Calculated properties

At the HSE06 level, Ga2AlInAs3Sb (Cm) (+2% biaxial strain in the (100) plane) shows a theoretical band gap of 0.68 eV.
At the r²SCAN level, trigonal ScYZr (P3m1, No. 156) shows a DOS near EF (about ±0.2 eV) of 1.426 states/eV per atom, a Fermi-surface average of vF of 2.171 10⁵ m/s, a polarization-averaged intraband plasma energy of 3.004 eV, an in-plane Drude plasma frequency of 3.351 eV, a c-axis unscreened plasma energy of 2.149 eV and a bulk resistivity × MFP, directional mean of 15.27 10⁻¹⁶ Ω m².
At the PBEsol level, Pt2Au3 (R-3m) (+1% biaxial strain in the (0001) plane) shows a DOS near EF (about ±0.2 eV) of 0.468 states/eV per atom, an E_strain of 3.070 meV/atom and an average in-plane stress (tensile positive) of 2.705 GPa.
According to MACE-MPA-0 (machine-learned potential), Pb4SnSe2Te3 (R3m) (-4.5% biaxial strain in the (0001) plane) has a lowest optical phonon frequency at Γ (imaginary shown as negative) of 29.92 1/cm.